formula & case & method & remark & out-of-plane electric field in the film (negative if it opposes the polarization) [MV/cm] \\
\hline
a shorted capacitor of tetragonal (P4mm) BaTiO3 (001) between TiC(001) electrodes & 17 cation planes thick, ending in BaO, rock-salt TiC strained to fit the film, abrupt single-domain model & r2SCAN+rVV10 & not checked against measurements; the electrode is strained by up to 8.2%; carriers spilled into the film in r2SCAN+rVV10, so barriers and fields reflect a pinned band edge, not the interface & 0.9 \\